formula & space group & case & theory & remark & result \\
\hline
pyrite-type SiAs$_2$ & - & - & SCAN & - & electronic DOS in a window of about ±0.4 eV centered on the Fermi energy 0.153 states/eV per atom \\
Sn2Si3 & R3m & - & HISS & - & theoretical lowest direct band-gap energy E$_{dir}$ 0.579 eV \\
ordered Ta$_{1.5}$Nb$_{2.5}$Au & Amm2 & at p = 2 GPa & PET-MAD-S 1.6 (machine-learned potential) & without LO-TO splitting & top zone-centre optical mode 208 cm^-1 \\
CsMgI3 & P63/mmc & - & PBEsol & - & volume 39.8 Å3/atom \\